DFT results

tetragonal Au4Ag5 in No. 139 by r2SCAN => formation energy per atom -0.1 eV/atom
orthorhombic Sc4TeS2 in No. 63 by SevenNet-0 (machine-learned potential) => formation energy per atom -1.4 eV/atom
MnFeNi6 in P4/mmm by MACE-MPA-0 (machine-learned potential) => formation energy per atom -0.1 eV/atom
XeBr2 in I4/mmm by r2SCAN+D4 => formation energy per atom -0.1 eV/atom
orthorhombic LaCoGe2 in No. 63 by r2SCAN => formation energy per atom -0.7 eV/atom
orthorhombic LaY2ScP4 in No. 74, 62% unlike-species pairs, Imma ordering by PBEsol => formation energy per atom -1.5 eV/atom
tetragonal TaMnPd6 in No. 123 by r2SCAN => formation energy per atom -0.5 eV/atom
triclinic HfTiSn2Se8 in No. 2 by rVV10 => formation energy per atom -0.7 eV/atom
orthorhombic Sr4AuZn3 in No. 25 by r2SCAN+D4+SOC (remark: doubtful: it includes the strain energy of another functional's geometry) => formation energy per atom -0.3 eV/atom
trigonal Pb3Zn3SeTe5 in No. 156 by PET-MAD-S 1.6 (machine-learned potential) => formation energy per atom -0.5 eV/atom
tetragonal V2Au in No. 139 by RPA@r2SCAN => formation energy per atom 0.0 eV/atom
rhombohedral Pb2Mg2S3Se in No. 160 by r2SCAN (remark: doubtful: it includes the strain energy of another functional's geometry) => formation energy per atom -1.1 eV/atom